{"formula": "Ag10AlCd", "sg": "#12", "xc": "WC", "remark": "doubtful: it includes the strain energy of another functional's geometry", "energy of mixing ΔE_mix (reference states: Ag5Al and Ag5Cd, both in space group C2/m) [meV/atom]": 1.183}